LaZn2Sb2 (Cmcm)
functional: r²SCAN
permittivity at 633 nm (ε1): 6.2
permittivity at 633 nm (ε2): 27

tetragonal Ni6RhPd (P4/mmm)
functional: r²SCAN
states at the Fermi level per eV per atom of its element (Ni 3d): 1.09
states at the Fermi level per eV per atom of its element (Rh 4d): 0.72
states at the Fermi level per eV per atom of its element (Pd 4d): 0.53

triclinic C10H9N3O3 (P-1)
functional: r2SCAN+rVV10 shifted to the HSE06 gap
refractive index at long wavelengths: 1.84
electronic permittivity: 3.39
refractive index at 589 nm: 1.91
birefringence at long wavelengths: 0.569
birefringence at 589 nm: 0.670
Abbe number: 16

LaYCu2Bi4 (P4mm)
functional: r2SCAN+rVV10
resistivity times mean free path along worst axis: 54.7 ×10⁻¹⁶ Ω m²

orthorhombic Pd2Ag5Ga (Pbam)
functional: r²SCAN
resistivity times mean free path along worst axis: 19.5 ×10⁻¹⁶ Ω m²

orthorhombic RaPb(SO4)2 (Pmc21)
functional: r²SCAN
mean Bader basin volume (Ra): 26.0 Å³
mean Bader basin volume (Pb): 21.6 Å³
mean Bader basin volume (S): 3.4 Å³
mean Bader basin volume (O): 14.7 Å³

fergusonite LuTaO4 (C2/c)
functional: r²SCAN
bulk modulus: 174 GPa

Cu3Pt3Te8 (R-3m)
functional: r2SCAN+rVV10
resistivity times mean free path along worst axis: 29.7 ×10⁻¹⁶ Ω m²

orthorhombic Sr3Ir2Sb3 (Cmcm)
functional: r2SCAN+rVV10
resistivity times mean free path along worst axis: 49.3 ×10⁻¹⁶ Ω m²

monoclinic Ca2VN3 (C2/c)
functional: r²SCAN
distance to the next valence band: 0.04 eV

trigonal Y3BiSe2 (P-3m1)
functional: r2SCAN+rVV10
states at the Fermi level per eV per atom of its element (Y 4d): 0.64
states at the Fermi level per eV per atom of its element (Bi 6s): 0.005
states at the Fermi level per eV per atom of its element (Bi 6p): 0.089
states at the Fermi level per eV per atom of its element (Se 4p): 0.061

monoclinic NiH2P2O6·6H2O (P21/c)
functional: r2SCAN+U+rVV10
electron density of states mass: 17 m_e
effective density of conduction states at 300 K: 1.8e+21 per cm³
distance to the next conduction band of its spin: 0.00 eV
distance to the conduction bottom of the other spin: 0.54 eV
hole mass: 23 m_e
hole density of states mass: 12 m_e

tetragonal Nb4WSi3 (I4/mcm)
functional: r²SCAN
states at the Fermi level: 0.64 per eV per atom

trigonal RbLiThCl6 (P-31c)
functional: r2SCAN+rVV10
energy of formation: -2.40 eV per atom

monoclinic ZrNi4 (C2/m)
functional: r²SCAN
mean Bader basin volume (Zr): 13.2 Å³
mean Bader basin volume (Ni): 12.4 Å³

triclinic Cu3Nb2O8 (P-1)
functional: r²SCAN
log moment slope with log volume: 0.12
hydrostatic bulk modulus: 35.0 GPa

orthorhombic V2RuIr (Amm2)
functional: r²SCAN
volume: 13.6 Å³ per atom

monoclinic VNi2Pt2 (C2/m)
functional: r²SCAN
field gradient Vzz (V): 1.90 ×10²¹ V/m²
field gradient's asymmetry (V): 0.10
quadrupole coupling size (V): 2.38 MHz
highest NQR line (V): 0.511 MHz
field gradient Vzz (Ni): -1.62 ×10²¹ V/m²
field gradient's asymmetry (Ni): 0.92

orthorhombic Mg5TiPd6 (Cmmm)
functional: r²SCAN
colour CIELAB (L*): 83
colour CIELAB (a*): 3
colour CIELAB (b*): 5
colour CIELAB (C*): 6

triclinic C18H16BrN (P-1)
functional: r2SCAN+rVV10 shifted to the HSE06 gap
refractive index at 589 nm (at 34° from a): 1.68
refractive index at 589 nm (at 29° from b): 1.85
refractive index at 589 nm (at 57° from a): 2.05

orthorhombic Ag5In (Cmmm)
functional: r²SCAN
nearest neighbours (Ag–Ag): 2.87 Å
nearest neighbours (Ag–In): 2.93 Å

cubic WCr4Al (F-43m)
functional: r²SCAN
nearest neighbours (Cr–Cr): 2.37 Å
nearest neighbours (Cr–Al): 2.79 Å
nearest neighbours (W–Cr): 2.79 Å

trigonal RhRu2O6 (P321)
functional: r²SCAN
net moment: 0.10 μB per atom

PbGeF6 (R-3)
functional: r²SCAN
calculated band gap: 5.85 eV

orthorhombic FeRh2Al8 (Immm)
functional: r²SCAN
volume: 14.6 Å³ per atom

monoclinic Rh2Zn6Ga (C2/m)
functional: r²SCAN
interband ε2 (3 eV): 14
interband ε2 (5 eV): 9.4

Cr3Al2B2 (Cmmm)
functional: r²SCAN
nearest neighbours (B–B): 1.75 Å
nearest neighbours (Cr–B): 2.18 Å
nearest neighbours (Al–B): 2.26 Å
nearest neighbours (Cr–Al): 2.62 Å

cubic Ra2CdRuO6 (Fm-3m)
functional: r²SCAN
energy of formation: -1.94 eV per atom

monoclinic C16H6Cu2N16 (P21/c)
functional: r2SCAN+rVV10
bulk over shear modulus: 3.19
longitudinal sound speed: 3.49 km/s
transverse sound speed: 1.64 km/s
mean sound speed: 1.85 km/s
Debye temperature: 243 K
minimum lattice thermal conductivity: 0.74 W/(m K)

cubic NbNi5 (F-43m)
functional: r²SCAN
states at the Fermi level: 0.59 per eV per atom

triclinic TaTeO5 (P1)
functional: r²SCAN
distance to the next valence band: 0.57 eV

cubic HfZrMnFe (F-43m)
functional: r²SCAN
states at the Fermi level per eV per atom of its element (Hf 5d): 0.83
states at the Fermi level per eV per atom of its element (Zr 4d): 0.79
states at the Fermi level per eV per atom of its element (Mn 3d): 1.14
states at the Fermi level per eV per atom of its element (Fe 3d): 0.61